Computed values

[DFT-PBE] Li5SiN3 (No. 5): mass per unit volume = 2.11 g/cm3, decomposition energy (negative if stable) = 24 meV per atom, cohesive energy per atom = 3.90 eV/atom; vs experiment: Li5SiN3 (cubic, Ia-3): density = 2.21 g/cm³ (X-ray)
[r2SCAN+U] Ti2AcSrO6 (No. 225): mass per unit volume = 6.77 g/cm3, decomposition energy (negative if stable) = -1 meV per atom, density of states at the Fermi energy = 0.17 per eV per atom
[r2SCAN+rVV10] ScMgCsTeSe2 (No. 63): mass per unit volume = 4.25 g/cm3, decomposition energy (negative if stable) = 86 meV per atom, cohesive energy per atom = 4.00 eV/atom
[DFT (r2SCAN)] GdHO (No. 216): mass per unit volume = 7.49 g/cm3, decomposition energy (negative if stable) = -42 meV per atom, cohesive energy per atom = 5.47 eV/atom
[rev-vdW-DF2] ZrNa2S3 (No. 11): mass per unit volume = 3.08 g/cm3, decomposition energy (negative if stable) = 19 meV per atom
[r2SCAN+rVV10] ZrBBi (No. 164): mass per unit volume = 8.92 g/cm3, cohesive energy per atom = 5.60 eV/atom, density of states at the Fermi energy = 0.244 per eV per atom
[DFT (r2SCAN)] Co2BeO4 (No. 227): mass per unit volume = 5.62 g/cm3, decomposition energy (negative if stable) = 11 meV per atom, cohesive energy per atom = 5.30 eV/atom
[r2SCAN+rVV10] MnYCsSe3 (No. 63): mass per unit volume = 4.71 g/cm3, decomposition energy (negative if stable) = -8 meV per atom, cohesive energy per atom = 4.48 eV/atom